TiSr<sub>6</sub>O<sub>8</sub> [Fm-3m, #225], V<sub>Ti</sub> defect, at the allowed chemical potentials that minimize its formation energy
functional: r2SCAN with HSE06 band edges
midgap formation energy: 1.64 eV

NaBC<sub>6</sub>H<sub>3</sub>F<sub>5</sub>(10-2) slab [P2<sub>1</sub>, #4], F-terminated, with H beneath, from the bulk band edges
functional: HSE
valence band maximum below the vacuum level: 6.80 eV

orthorhombic strontium stannate [Pnma, #62], O<sub>i</sub> defect
functional: r2SCAN with HSE06 band edges
remark: further charges may be stable
E<sub>ZPL</sub> (electron capture, initial charge +1): 2.55 eV
Franck–Condon relaxation energy on electron trapping by the +1 charge state: 1.04 eV
⟨ħω⟩ (e⁻ capture, initial q = +1): 77 meV
lower bound on the Huang–Rhys factor S for electron capture in charge state +1: 13.4
classical barrier height E<sub>b</sub> for radiationless electron capture at defect charge +1: 0.55 eV
luminescence band maximum for radiative capture of an electron by the defect with charge +1: 1.51 eV

PtMg<sub>2</sub>(110) slab [I4/mcm, #140], terminated by a half-occupied layer of Mg, with Mg beneath
functional: r²SCAN
E<sub>vac</sub> − E<sub>F</sub>: 3.47 eV

Ag<sub>2</sub>Ca<sub>3</sub>Sr<sub>2</sub>(100) slab [C2/m, #12], terminated by a half-occupied layer of Ca, with Ca and SrAg beneath
functional: r²SCAN
Δz of surface Ca (positive away from the slab center): -0.22 angstrom

BiAlCdTe [R3m, #160], neutral V<sub>Al</sub> defect, Al-rich
functional: r2SCAN+rVV10
formation energy before geometry optimization: 2.63 eV

silver sulfite (Ag<sub>2</sub>SO<sub>3</sub>) [P2<sub>1</sub>/c, #14], (010) slab, Ag-terminated, with Ag and O beneath, from the bulk band edges
functional: r²SCAN
valence band maximum below the vacuum level: 5.14 eV

YPS [Pnma, #62], As<sub>S</sub> defect, 4c site at fractional coordinates (0.49, 0.25, 0.69), growth optimized for forming this defect
functional: r2SCAN with HSE06 band edges
E<sub>form</sub> at the VBM (q = +1): 1.30 eV
E<sub>form</sub> at the VBM (q = 0): 1.35 eV
E<sub>form</sub> at the VBM (q = -1): 1.93 eV

Zr<sub>3</sub>HfO<sub>8</sub> [I-42m, #121], Al<sub>Zr</sub> defect, at (0, 0, 0.5) on the 2b Wyckoff position
functional: r2SCAN with HSE06 band edges
N<sub>unpaired</sub> (q = +3): 0.00
N<sub>unpaired</sub> (q = +2): 1
N<sub>unpaired</sub> (q = +1): 0.00
N<sub>unpaired</sub> (q = -1): 0.00

V<sub>6</sub>Fe<sub>4</sub>Cu<sub>3</sub>O<sub>24</sub>(01-1) slab [P1, #1], O-terminated, with a half-occupied layer of Cu<sub>2</sub>O<sub>2</sub> and VO beneath, from the bulk band edges
functional: r2SCAN+U
valence band maximum below the vacuum level: 6.87 eV

Ba3MnSn2O9 [P-3m1], (0001) surface, ending in half a plane of Mn over BaO3, from the bulk band edges
functional: HSE
valence band maximum below the vacuum level: 5.26 eV

hexagonal K3Bi [P63/mmc], neutral Bi vacancy, Bi-rich
functional: r2SCAN+rVV10
formation energy E<sub>f</sub>: 1.99 eV

Cd3ZnTe4 [I-42m], (102) surface, ending in Te over Cd3ZnTe2, from the bulk band edges
functional: HSE
valence band maximum below the vacuum level: 5.72 eV

NbMnO<sub>4</sub>(001) slab [C2/m, #12], O-terminated, with O and MnO beneath, from the bulk band edges
functional: r2SCAN+U
conduction band minimum below the vacuum level: 5.30 eV

LaBaBS<sub>4</sub>(110) slab [P2<sub>1</sub>/m, #11], B-terminated, with a half-occupied layer of S and S beneath
functional: r²SCAN
surface formation energy: 0.34 J/m2

walstromite (Ca<sub>2</sub>BaSi<sub>3</sub>O<sub>9</sub>), V<sub>O</sub> defect, 2i position, fractional coordinates 0.23, 0.6, 0.88
functional: r2SCAN with HSE06 band edges
remark: further charges may be stable
E<sub>ZPL</sub> (electron capture, initial charge +2): 3.92 eV
Franck–Condon relaxation energy on electron trapping by the +2 charge state: 3.12 eV
⟨ħω⟩ (e⁻ capture, initial q = +2): 22 meV
lower bound on the Huang–Rhys factor S for electron capture in charge state +2: 144.4
classical barrier height E<sub>b</sub> for radiationless electron capture at defect charge +2: 0.05 eV

beta-HgS [F-43m], interstitial Hg, in the growth that favours it most
functional: r2SCAN+rVV10 with HSE06 band edges
remark: further charges may be stable; From another starting structure this defect rearranged the whole cell, so a lower form exists, its energies are upper limits, and its levels may be wrong
E<sub>form</sub> at the VBM (q = +2): -0.56 eV
E<sub>form</sub> at the VBM (q = +1): -0.18 eV
E<sub>form</sub> at the VBM (q = 0): 0.21 eV

Ni<sub>3</sub>Mg<sub>5</sub>O<sub>8</sub>(01-12) slab [R-3m, #166], Mg<sub>3</sub>NiO<sub>4</sub>-terminated, with Mg<sub>2</sub>Ni<sub>2</sub>O<sub>4</sub> beneath, from the bulk band edges
functional: r2SCAN+U
conduction band minimum below the vacuum level: 0.99 eV

CdZn7Se8 [F-43m], Zn on Cd's site, in the growth that favours it most
functional: r2SCAN with HSE06 band edges
remark: Its formation energy is below zero at every Fermi level, so either the crystal takes up this defect in bulk, or a competing phase that would limit it isn't listed
midgap formation energy: -0.24 eV

Sr<sub>2</sub>BaF<sub>6</sub> [I4/mmm, #139], F<sub>i</sub> defect, at the allowed chemical potentials that minimize its formation energy
functional: r2SCAN with HSE06 band edges
remark: further charges may be stable
E<sub>form</sub> at the VBM (q = -1): 2.89 eV

CoMgBO<sub>4</sub> [Pnma, #62], Al<sub>Mg</sub> defect
functional: r2SCAN with HSE06 band edges
N<sub>unpaired</sub> (q = +1): 0.00
N<sub>unpaired</sub> (q = 0): 1

Ga<sub>2</sub>Ca<sub>3</sub>P<sub>4</sub> [C2/c, #15], Ga<sub>Ca</sub> defect, 4e Wyckoff site, (x, y, z) = (0, 0.1, 0.25)
functional: r2SCAN with HSE06 band edges
remark: further charges may be stable
E<sub>ZPL</sub> (electron capture, initial charge 0): 1.06 eV
Franck–Condon relaxation energy on electron trapping by the 0 charge state: 0.33 eV
⟨ħω⟩ (e⁻ capture, initial q = 0): 25 meV
lower bound on the Huang–Rhys factor S for electron capture in charge state 0: 13.1
classical barrier height E<sub>b</sub> for radiationless electron capture at defect charge 0: 0.40 eV
luminescence band maximum for radiative capture of an electron by the defect with charge 0: 0.73 eV

Ba4Pt [P2/m], (10-1) surface, ending in Ba over Ba
functional: r2SCAN+rVV10
Δz of surface Ba (positive away from the slab center): 0.08 angstrom

aluminum fluoride (AlF<sub>3</sub>) [Cmcm, #63], Ti<sub>Al</sub> defect, Wyckoff position 8d at (0.25, 0.25, 0)
functional: HSE
trap level E<sub>t</sub> − E<sub>v</sub> (1+/0): 4.69 eV
trap depth E<sub>c</sub> − E<sub>t</sub> (1+/0): 5.57 eV
trap level E<sub>t</sub> − E<sub>v</sub> (0/1-): 8.61 eV
trap depth E<sub>c</sub> − E<sub>t</sub> (0/1-): 1.65 eV

holmium arsenate (HoAsO<sub>4</sub>) [I4<sub>1</sub>/amd, #141], N<sub>O</sub> defect
functional: HSE
remark: 4f levels left out
trap level E<sub>t</sub> − E<sub>v</sub> (0/1-): 2.93 eV
trap depth E<sub>c</sub> − E<sub>t</sub> (0/1-): 3.14 eV

corundum alumina, interstitial Mo (Mo<sub>i</sub>) diffusion, 3+ charge state, unpaired electrons: 3
functional: r²SCAN
remark: 1 of the search's elastic bands or relaxations gave no result, which could hide a lower path; this method missed its lab check
diffusion barrier along [0 0 1]: 3.73 eV

AlCuBa [P4/nmm, #129]
functional: r2SCAN+rVV10
exfoliation energy: 34.1 meV/Å²
exfoliation energy per atom: 100 meV per atom
Fermi-level DOS of the isolated layer: 0.70 per eV per atom
work function of the layer: 2.18 eV
monolayer thickness between outermost atomic centers: 5.68 angstrom

K<sub>2</sub>Cu<sub>3</sub>Se<sub>4</sub>O<sub>12</sub>(010) slab [P-1, #2], K-terminated, with O beneath, from the bulk band edges
functional: HSE
valence band maximum below the vacuum level: 6.39 eV

Tm2Mo2C3 [C2/m], (100) surface, ending in half a plane of C over Tm
functional: r²SCAN
Δz of surface C (positive away from the slab center): -0.29 angstrom

C54 Al<sub>2</sub>Ru, Ge<sub>Al</sub> defect
functional: HSE
trap level E<sub>t</sub> − E<sub>v</sub> (1+/0): 0.58 eV
trap depth E<sub>c</sub> − E<sub>t</sub> (1+/0): 0.01 eV

SnGe<sub>3</sub>O<sub>8</sub> [Immm, #71], Sb<sub>Ge</sub> defect, 4f site at (0.25, 0.5, 0)
functional: r2SCAN with HSE06 band edges
remark: further charges may be stable
trap level E<sub>t</sub> − E<sub>v</sub> (1+/0): 3.26 eV
trap depth E<sub>c</sub> − E<sub>t</sub> (1+/0): 0.02 eV

BaSbSe<sub>2</sub>F(011) slab [P-1, #2], Ba-terminated, with Se beneath
functional: r2SCAN+rVV10
surface formation energy: 0.38 J/m2